Calculated properties

Crystal	Theory	Remark	Result
orthorhombic ZrGe2(010) on an α-SrTa2O6(001) substrate	r²SCAN+rVV10	this method failed a lab check: work of separation	separation work 1.61 J/m^2
half-Heusler ZrCoBi(110)/cubic ScNiBi(110) stack	r²SCAN+rVV10 with HSE06 band edges	-	valence-band offset (film minus the substrate) -0.80 eV; conduction-band offset (film minus the substrate) 0.29 eV